First-principles data

| Crystal | Symmetry | Method | Result | expt. |
|---|---|---|---|---|
| triclinic LiSc₈(NH)(NH₂)₃F₂₀ | P1 | DFT (r2SCAN) | mass density 2.78 g/cc; E_compound − E_competing phases 29 meV per atom; cohesive energy Ec 5.26 eV per atom | - |
| Sr4Ca6(O2)(PO4)6 | P-3 | DFT (r2SCAN) | mass density 3.62 g/cc; E_compound − E_competing phases 12 meV per atom; cohesive energy Ec 5.79 eV per atom | - |
| cubic Tl₂Pd₂O₇ | Fd-3m | DFT (r2SCAN) | mass density 9.36 g/cc; cohesive energy Ec 3.66 eV per atom | - |
| orthorhombic triiron nitride | C222₁ | DFT (r2SCAN) | mass density 7.20 g/cc; E_compound − E_competing phases 76 meV per atom; cohesive energy Ec 4.71 eV per atom; density of states at the Fermi level 0.44 per eV per atom | Fe3N (P6322): density 7.36 g/cm³ |
| triclinic Ca₄NiAu₇ | P1 | DFT (r2SCAN) | mass density 10.21 g/cc; E_compound − E_competing phases 47 meV per atom; cohesive energy Ec 3.76 eV per atom; density of states at the Fermi level 0.32 per eV per atom | - |
| cubic RuIr₃Ga₄ | Im-3m | DFT (r2SCAN) | mass density 14.50 g/cc; E_compound − E_competing phases -6 meV per atom; cohesive energy Ec 5.35 eV per atom; density of states at the Fermi level 0.17 per eV per atom | - |
| monoclinic Ca₃Y₂Te₆ | C2/m | r2SCAN+rVV10 | mass density 4.82 g/cc; E_compound − E_competing phases 20 meV per atom; cohesive energy Ec 4.56 eV per atom | - |
| PtCdZn2 | I4/mmm | DFT (r2SCAN) | mass density 11.73 g/cc; E_compound − E_competing phases 97 meV per atom; cohesive energy Ec 2.73 eV per atom; density of states at the Fermi level 0.31 per eV per atom | - |
| hexagonal CsBa₁₁Th₄Au₂₄Zn₈ | P6mm | DFT (r2SCAN) | mass density 9.97 g/cc; E_compound − E_competing phases 22 meV per atom; cohesive energy Ec 3.61 eV per atom; density of states at the Fermi level 0.61 per eV per atom | - |
| monoclinic NiCo₄Te₁₀ | C2/m | DFT-PBEsol | mass density 8.08 g/cc; E_compound − E_competing phases 20 meV per atom; density of states at the Fermi level 0.51 per eV per atom | - |
| trigonal GeAs₄Te₇ | P-3m1 | r2SCAN+rVV10 | mass density 6.30 g/cc; E_compound − E_competing phases 21 meV per atom; cohesive energy Ec 2.82 eV per atom | - |
| TaMo4Ga | Cmmm | DFT (r2SCAN) | mass density 11.08 g/cc; E_compound − E_competing phases 136 meV per atom; cohesive energy Ec 5.62 eV per atom; density of states at the Fermi level 1.01 per eV per atom | - |
| orthorhombic MnAlTi₅TaO₁₆ | Cmm2 | r2SCAN+U | mass density 5.11 g/cc; E_compound − E_competing phases 19 meV per atom | - |
| tetragonal MnFe₃Al₄ | I4/mmm | DFT (r2SCAN) | mass density 5.35 g/cc; E_compound − E_competing phases 61 meV per atom; cohesive energy Ec 4.15 eV per atom; density of states at the Fermi level 0.45 per eV per atom | - |
| rhombohedral GaSi₃Se | R3m | HSE06+D3 | mass density 3.62 g/cc | - |
| orthorhombic cesium monoantimonide | Cmcm | HSE06+D3 | mass density 4.93 g/cc; E_compound − E_competing phases 31 meV per atom | CsSb (P212121): density 4.58 g/cm³ (X-ray) |